According to DFT (r2SCAN), an O atom (bonded to 1 In, 1 Ga and 2 Zn; 3.71 Å from the defect) at an O vacancy with one H 3.0 Å away (charge -1; as H on metal; the missing O was bonded to 1 In and 2 Zn; the metals nearest to the vacant site are In at 1.5 Å, Zn at 1.7 Å, Zn at 2.6 Å, Ga at 3.1 Å and Zn at 3.1 Å) in amorphous mixed oxide of indium, gallium and zinc in the atomic proportions 1:1:4 (remark: such values missed their lab check; a learned potential made the glass; metals trap two of the electrons, and in HSE06 such forms are almost never as stable as charge +1; the sign means little, as η is near 1) has a NQCC C_Q for ¹⁷O of -2.91 MHz and a quadrupole asymmetry parameter η of 0.91.
According to r²SCAN ΔSCF on r²SCAN+rVV10 geometries, an N atom (in N2; bonded to N, and to Cu of the surface) of reacted N2O (split into N2 (on Cu) and O (on Cu)) on Cu(100) (clean surface) (adsorption density 0.99 nm⁻²) (remark: other products may be lower) has a N 1s binding energy (referenced to the Fermi level, calibrated to one measured line) of 400.65 eV.
According to rev-vdW-DF2, palladium replacing one titanium atom 1.0 Å below the silicon-terminated (021) face of C49-TiSi2 (cell axes ordered a < c < b) (remark: the real surface would probably be partly covered by its own adatoms) has a height of Pd relative to the top atomic plane of the clean surface of -1.34 Å, a distance of Pd from the ideal lattice position of 0.39 Å, a distance from the palladium atom to its nearest silicon neighbor of 2.42 Å, a net charge on palladium (Bader partitioning) of -0.72 e and a largest atomic displacement in the host lattice of 0.33 Å.
According to hybrid DFT (HSE06), W on In's site next to a vacancy of In in InGaZnO4 (P2/m) (Ga and Zn ordered in rows, charge -1, spin 1/2, on the In site with 6 O at a mean 2.19 Å and the In site with 6 O at a mean 2.19 Å, about C1 symmetry, nucleus: In with 6 O at 2.15 to 2.25 Å, 3.35 Å from the atom with the most spin) (remark: sensitive to the k-mesh) has a C_Q(¹¹⁵In) of 153 MHz, a η of 0.40, a spin-up minus spin-down electron count in the atom's Voronoi cell of 0.015 electrons, an integrated s spin density inside the atomic PAW sphere of 0.013 electrons, a net p-electron spin within the atom's projector augmented-wave sphere of 0.004 electrons and a N_d↑ − N_d↓ in the atom's PAW sphere of 0.001 electrons.
According to rev-vdW-DF2//r²SCAN+rVV10, the ligand transfer F* + GaCl3 → Cl* + GaFCl2, which hands Cl to a top Hf atom (originally bonded to 5 F and 1 O) on amorphous HfO2 with 6.7 F per nm² (1.19 nm² cell) (remark: not checked against measurements; one patch of a glass that a learned potential made; the surface is metastable, as it has a lower form) has an energy of the most strongly bound state found relative to the separated reactants of -1.30 eV and a reaction energy from the strongest-bound state located to the separated products of 1.90 eV.
According to hybrid DFT (HSE06), As on Si's site next to Ti on Si's site in 4H-SiC (P63mc) (4H polytype, charge 0, spin 1/2, on the hexagonal site of Si and the quasi-cubic site of Si, about Cs symmetry, nucleus: Si with 4 C at 1.83 to 1.90 Å, 3.11 Å from the atom with the most spin, mean of 2 alike) (remark: rough, as it's sensitive to the k-mesh; the isotropic part lacks core polarization) has an eigenvalue of A(²⁹Si) closest to zero of -19.9 MHz, a ²⁹Si A-tensor principal component of second-largest magnitude of -20.5 MHz and a ²⁹Si principal hyperfine coupling constant of largest magnitude of -23.7 MHz.
According to r²SCAN+rVV10, one triplet O2 molecule in TiO2 glass (most favorable site in one cell, center to nearest glass atom 2 Å before insertion, shortest contact after insertion 2.34 Å for O–O, no thermal motion) (remark: a learned potential made the glass; the search can miss sites where the gas takes an electron or reacts) has a highest harmonic frequency of the guest (host atoms fixed) of 1600 cm⁻¹, a 2nd highest harmonic eigenfrequency of the guest with the glass immobilised of 340 cm⁻¹, a rigid-host harmonic frequency ω of guest mode 3 (in descending order of frequency) of 250 cm⁻¹, a rigid-host harmonic frequency ω of guest mode 4 (in descending order of frequency) of 150 cm⁻¹, a rigid-host harmonic frequency ω of guest mode 5 (in descending order of frequency) of 100 cm⁻¹ and a rigid-host harmonic frequency ω of guest mode 6 (in descending order of frequency) of 80 cm⁻¹.
According to r²SCAN-D4//ωB97X-D3(BJ), gas-phase ligand exchange between SiH2I2 and BCl3 to form SiHClI2 and BHCl2 (remark: not checked against measurements) has a ΔH‡ (298 K, singlet path, vs. separated reactants) of 82.2 kJ mol⁻¹.
At the harmonic transition-state theory on RPBE//rev-vdW-DF2 level, the reaction Al(CH3CH(CH2)CH3)2(Cp)* → Al(CH3CH(CH2)CH3)(Cp)* + CH3CH(CH2)CH3* on Al/Co-terminated CoAl(110) (remark: an adsorbate's ring lies on the surface, and has nearly left its metal) shows a base-10 logarithm of the forward reaction rate constant in s⁻¹ at 200 °C of 8.3, a base-10 logarithm of the forward reaction rate constant in s⁻¹ at 300 °C of 9.0 and a base-10 logarithm of the forward reaction rate constant in s⁻¹ at 400 °C of 9.6.
According to HSE06 on r²SCAN geometries, an In atom (bonded to 4 O; to 5 O without the defect; 2.41 Å from the defect) at an O vacancy with one H 2.2 Å away (charge -1; as H on metal; the missing O was bonded to 2 In and 1 Zn; the metals nearest to the vacant site are In at 1.6 Å, Zn at 1.7 Å, In at 2.4 Å, Ga at 3.3 Å and In at 3.5 Å) in amorphous In-Ga-Zn oxide (In:Ga:Zn = 3:1:1) (remark: such values missed their lab check, which had only other elements; a learned potential made the glass; it may ionize in a larger cell; metals trap two of the electrons, and in HSE06 such forms are almost never as stable as charge +1) has a quadrupole coupling constant C_Q of ¹¹⁵In of 380 MHz.
At the r²SCAN+rVV10 level, InMe3 adsorbed on AlN(0001), with OH on three in four of the top Al atoms and H2O on the rest (associative (non-dissociative) adsorption at 1.00 nm⁻²) (remark: the slab has an unscreened polarization field; the surface is metastable, as it has a lower form; a bond of the surface opens) shows a shortest In(adsorbate)-O(surface) bond length of 2.36 Å and a largest change in In–C bond distance upon adsorption of 0.024 Å.
According to HSE06 ΔSCF on r²SCAN geometries, an O atom (neighbours Ga at 1.92 Å (which has 3 O), Zn at 1.93 Å (4 O), In at 2.17 Å (6 O), In at 2.50 Å (4 O); 2.44 Å from the defect) at an O vacancy holding one H (charge -1; as H on metal; the missing O was bonded to 2 In and 2 Ga; nearest metals In at 1.6 Å, In at 2.1 Å, Ga at 2.2 Å, Ga at 2.3 Å and Zn at 3.4 Å) in amorphous mixed oxide of indium, gallium and zinc in the atomic proportions 2:3:1 (remark: not checked against measurements; a learned potential made the glass; metals trap two of the electrons, and in HSE06 such forms are almost never as stable as charge +1; without the cell's charged background, about 0.2 eV higher per unit of positive charge) has an O 1s chemical shift in binding energy, referenced to the average of all O sites in the defect-free film of -0.13 eV.